DFT-r2SCAN gives a Mg–Sr defect pair (Mg(Al)–Sr(La)) in rhombohedral LaAlO3 (charge state 0) a Bader charge on a single O atom at 3.4 Å from the defect centre of -0.83 e, a Bader charge on a single O atom at 4.1 Å from the defect centre of -1.57 e, a Bader charge on a single O atom at 4.2 Å from the defect centre of -1.56 e, a Bader charge on a single O atom at 4.3 Å from the defect centre of -1.56 e and a Bader charge on a single O atom at 5.0 Å from the defect centre of -1.57 e.